Calculated properties

According to r²SCAN+rVV10, the reaction Zn-O + CH3OH → Zn-OCH3 + H-O of one molecule with one Zn-O bond in InGaZnO4 in the amorphous state (at a representative 1.99 Å Zn–O bond, attacked Zn coordinated by 5 O, leaving O by 3 Zn and 1 Ga at 101°, 105° and 132° to the bond) (remark: this method missed its lab check on reaction energies; a learned potential made the glass; other bonds change too; the search is unsure in glasses with a metal) has a Gibbs free energy of reaction at 25 °C with each gas at 1 bar of 3.03 eV, a Gibbs free energy of reaction at 400 °C with each gas at 1 bar of 3.74 eV and a Gibbs free energy of reaction at 900 °C with each gas at 1 bar of 4.65 eV.